We ran r2SCAN on an extra Cl atom at an interstitial site in an amorphous HfO₂ stack between TiN(001) electrodes, O-enriched by 5.2 per nm² (2.3 Å from the electrode's outer plane at interface 1, 8.6×10¹³ per cm²) (remark: one site in one model; the defect moves or rebonds away from this site) and found that its number of Bader electrons that the electrode gains from the defect is -0.64, its length of the Cl atom's shortest bond, to Ti is 2.43 Å and its Bader charge of the Cl atom is -0.69 e.